Q: What does r2SCAN+SOC give for the point defect Al_Ga in rhombohedral GaPd2RhSc4 (No. 166) (sublattice concentration 1/4)?
A: The density of states within about 0.4 eV of the Fermi energy is 0.561 states/eV per atom.

Task: estimate the GGA-PBEsol result for V2CoOs (P4/mmm).
Answer: average volume per atom 12.6 Å3/atom